HSE06 run on Ti₃Cu₂ [I4/mmm, tetragonal] (remark: without LO-TO splitting) finished: highest optical phonon frequency at Γ = 286 cm-1
PET-MAD-S 1.6+D3(BJ) (machine-learned potential) run on IrTeBr [P3m1, trigonal] finished: E_f = -0.38 eV per atom
PBEsol run on ZnPtSn [F-43m] finished: volume = 19.3 Å^3/atom
GAM run on LuSbO₃ [R3m, rhombohedral] finished: hole effective mass (harmonic mean over directions) = 2.097 mₑ
HSE06 run on NaGeH₃ [R3m, rhombohedral] finished: volume = 17.2 Å^3/atom
SCAN+rVV10 run on ordered Ga₀.₂Al₀.₈N [Immm, orthorhombic] finished: hole effective mass (harmonic mean over directions) = 0.665 mₑ
r2SCAN+D3(BJ)-ATM run on Na2SnCl4F2 [C2/m] (remark: doubtful: the cell and its end members may not have kept one structure) finished: energy relative to the composition-weighted average of Na₂SnF₆ and Na₂SnCl₆ in their P-31m forms = 15.26 meV atom⁻¹
rev-vdW-DF2 run on Pd₇Ga [Fm-3m, cubic] finished: density of states N(E) averaged over approximately EF ± 0.2 eV = 1.353 states/eV per atom